* Cs₂SnI₆ double perovskite: LDA enthalpy of formation -1.41 eV per atom